Calculated properties

DFT (r2SCAN) run on TcCo [Pmma] finished: largest atomic magnetic moment = 1.32 Bohr magnetons, spontaneous magnetization = 0.00 T, magnitude of the spin polarisation P at the Fermi energy = 0.00 %, E(lowest non-FM order) − E(FM) = -53.7 meV per magnetic atom
DFT (r2SCAN) run on SnWMo2O8 [P-1] finished: largest atomic magnetic moment = 0.55 Bohr magnetons, spontaneous magnetization = 0.00 T, E(lowest non-FM order) − E(FM) = -23 meV per magnetic atom
DFT (r2SCAN) run on SrLaZnTl [No. 129] (remark: the magnetic order is undecided) finished: largest atomic magnetic moment = 0.10 Bohr magnetons, spontaneous magnetization = 0.02 T, magnitude of the spin polarisation P at the Fermi energy = 4 %
r²SCAN+U run on Ti3Ta2V4WO20 [No. 35] (remark: the magnetic order is undecided) finished: largest atomic magnetic moment = 1.52 Bohr magnetons, spontaneous magnetization = 0.14 T, E(lowest non-FM order) − E(FM) = -9 meV per magnetic atom
r²SCAN+U run on AgFePtO4 [No. 10] finished: largest atomic magnetic moment = 4.00 Bohr magnetons, spontaneous magnetization = 0.00 T, E(lowest non-FM order) − E(FM) = -8 meV per magnetic atom
DFT (r2SCAN) run on WBO4 [No. 141] finished: largest atomic magnetic moment = 0.43 Bohr magnetons, spontaneous magnetization = 0.00 T, E(lowest non-FM order) − E(FM) = -84 meV per magnetic atom
DFT (r2SCAN) run on MnFeCoNiB4 [No. 6] finished: largest atomic magnetic moment = 2.11 Bohr magnetons, spontaneous magnetization = 0.00 T, magnitude of the spin polarisation P at the Fermi energy = 0.00 %, E(lowest non-FM order) − E(FM) = -39.4 meV per magnetic atom
DFT (r2SCAN) run on ThCoSi [No. 194] finished: largest atomic magnetic moment = 0.80 Bohr magnetons, spontaneous magnetization = 0.13 T, magnitude of the spin polarisation P at the Fermi energy = 31 %, E(lowest non-FM order) − E(FM) = 5 meV per magnetic atom
DFT (r2SCAN) run on FeV2S4 [C2/m] finished: largest atomic magnetic moment = 3.34 Bohr magnetons, spontaneous magnetization = 0.00 T, magnitude of the spin polarisation P at the Fermi energy = 100 %, E(lowest non-FM order) − E(FM) = -53 meV per magnetic atom
DFT (r2SCAN) run on Fe2Ga [No. 180] finished: largest atomic magnetic moment = 2.68 Bohr magnetons, spontaneous magnetization = 1.55 T, magnitude of the spin polarisation P at the Fermi energy = 4 %, E(lowest non-FM order) − E(FM) = 119 meV per magnetic atom
DFT (r2SCAN) run on BeTaN2 [No. 186] (remark: the magnetic order is undecided) finished: largest atomic magnetic moment = 0.22 Bohr magnetons, spontaneous magnetization = 0.23 T, magnitude of the spin polarisation P at the Fermi energy = 83 %
DFT (r2SCAN) run on CaFe2As2 [No. 139] finished: largest atomic magnetic moment = 2.80 Bohr magnetons, spontaneous magnetization = 0.00 T, magnitude of the spin polarisation P at the Fermi energy = 0.00 %, E(lowest non-FM order) − E(FM) = -141 meV per magnetic atom [experimental value: ordered moment 0.8 μB (for Fe)]